Computed values

Formula & Symmetry & System & Functional & Mean outward displacement of first-shell atoms from the defect site [Å] & Maximum atomic displacement in the host lattice [Å] \\
\hline
Hg2Zn5Te7 & R3m & neutral Te vacancy (site 1 of 7), 42-atom cell & r2SCAN meta-GGA & -0.049 & 2.131 \\
Hf₃TiN₄ & Cmmm, #65 & neutral Ti vacancy (V(Ti)), supercell size: 32 atoms & r2SCAN meta-GGA & 0.100 & 0.125 \\
Ti₂Ni & I4/mcm, #140 & neutral Ni-on-Ti antisite defect (Ni(Ti)), supercell size: 24 atoms & r2SCAN meta-GGA & -0.033 & 0.204 \\
Sn₂GeSi & Cm, #8 & neutral Sn vacancy (V(Sn)) (next to 3 Ge and 1 Sn), supercell size: 24 atoms & r2SCAN meta-GGA & -0.140 & 0.499 \\